Simulation summary

With MACE-MPA-0 (machine-learned potential), we obtain for PdPt$_{3}$Ag$_{2}$S$_{6}$ (space group C2/m) a maximum phonon frequency at Γ (simulation cell) of 330.6 cm^-1 and a mixing enthalpy with respect to P$\bar{3}$m1 Pd$_{2}$AgS$_{3}$ and P$\bar{3}$m1 Pt$_{2}$AgS$_{3}$ of -8.061 meV per atom.
Calculations on FeF$_{4}$ (space group Cmmm) (under uniaxial strain of +0.75% in the [100] direction) with r2SCAN+rVV10 (remark: not the ground state) yield a maximum phonon frequency at Γ (simulation cell) of 794.0 cm^-1, a maximum local spin moment of 3.190 Bohr magnetons, an E$_{strained}$ − E$_{unstrained}$ of 0.040 meV per atom and a longitudinal stress in uniaxial tension (+) or compression (−) of -0.034 GPa.